Simulation summary

GGA-PBEsol gives AlAsIn2P2 [No. 8] a CBM effective mass of 0.08 m_e. GGA-PBEsol predicts that AlGa4InN6 [No. 8] has a CBM effective mass of 0.16 m_e. rev-vdW-DF2 gives a sheet of Sn4SSe2Te [Pm] (2 layers) a CBM effective mass of 0.17 m_e. GGA-PBEsol predicts that AsBr3Sr3 [No. 221] has a CBM effective mass of 0.37 m_e. PBE+D3 predicts that In3GaSe4 [Pm] (remark: doubtful: the gap is so narrow that the bands may be inverted) has a CBM effective mass of 0.07 m_e. GGA-PBE gives InAlO3 [R32] a CBM effective mass of 0.25 m_e. r²SCAN+D3(BJ) gives BiSb3S6 [Cm] a CBM effective mass of 0.31 m_e. GGA-PBEsol predicts that Mg6TeSeO12 [R-3] has a CBM effective mass of 0.48 m_e. r²SCAN+D3(BJ) predicts that a sheet of GaInS2 [No. 186] (4 layers) has a CBM effective mass of 0.23 m_e. PBE+D3(BJ) gives a sheet of Ga2TeSe [R3m] (1 layer) a CBM effective mass of 0.16 m_e. GFN1-xTB (tight binding) predicts that Mo3Se5S [Cm] (remark: doubtful: it relaxed to a cell whose proportions differ from the given one's by over 8%) has a CBM effective mass of 0.95 m_e. PBE+D3(BJ) gives a sheet of GaTe [R3m] (3 layers) a CBM effective mass of 0.26 m_e.